Simulation summary

Compound; System; Functional; Remark; CBM depth below vacuum [eV]
cadmium diiodide; two-dimensional (2D) nanosheet, bilayer, 0° twist, I over deeper-lying I; PBE; -; 3.9
ScBiSe2Te; two-dimensional (2D) nanosheet, parallel-stacked bilayer, Te on top of Sc; HSE06; doubtful; 6.0
WSeTe; sheet, two layers, parallel, Te over Se; optB86b-vdW; doubtful; 4.6
MoSTe; two-dimensional (2D) nanosheet, parallel-stacked bilayer, S on top of Mo; LDA; doubtful; 3.6
stannic sulfide; two-dimensional (2D) nanosheet, two monolayers stacked with a 180° twist, sulfur above tin; LDA; -; 5.5
WS2; sheet, two layers, turned 180°, S over W; LDA; -; 4.2
ordered In0.5Ga0.5S; two-dimensional (2D) nanosheet, two monolayers stacked with a 180° twist, sulfur above gallium; PBE+D3; doubtful; 4.3
PbHgTe2; sheet, two layers, turned 180°, Te over Te; r²SCAN+rVV10; doubtful; 4.7
ordered GaSe0.5S0.5; two-dimensional (2D) nanosheet, two monolayers stacked with a 180° twist, selenium above gallium; r2SCAN; doubtful; 4.1
diantimony tritelluride; two-dimensional (2D) nanosheet, double layer, interlayer rotation 180°, Te–Te eclipsed across the interface; r2SCAN; -; 4.1
SnBiSbTe4; two-dimensional (2D) nanosheet, two monolayers stacked with a 180° twist, tellurium above antimony; HSE06@PBE; -; 4.2
Y2Te2Se; two-dimensional (2D) nanosheet, two monolayers stacked with a 180° twist, tellurium above yttrium; HSE06; doubtful; 4.9
PbBi2Te4; two-dimensional (2D) nanosheet, parallel-stacked bilayer, Te on top of Bi; rev-vdW-DF2; -; 4.5
gallium monosulfide; two-dimensional (2D) nanosheet, parallel-stacked bilayer, S on top of Ga; PBE+D3(BJ); -; 3.8
InS; sheet, two layers, parallel, S over In; PBE+D3(BJ); -; 4.7